{"compound": "a-InGaZnO4 cooled at a rate of 3 × 10¹² K/s", "system": "Zn atom (bonded to 5 O; 2.48 Å from the defect) at interstitial H (charge +1; as a hydroxyl; nearest metals Zn at 2.5 Å, Zn at 2.6 Å, In at 2.7 Å, Zn at 2.9 Å and Zn at 3.0 Å)", "method": "LAK on r2SCAN geometries", "remark": "such values missed their lab check; a learned potential made the glass", "⁶⁷Zn quadrupole coupling C_Q (eQV_zz/h) [MHz]": -13.4}